With DFT (r2SCAN), we obtain for the (100) Sc₆CN₂ surface (C2/m, #12) (outermost layer ScN, subsurface Sc) a shift of the outer N atoms toward the vacuum, relative to the slab midplane of -0.07 Å and a shift of the outer Sc atoms toward the vacuum, relative to the slab midplane of -0.08 Å.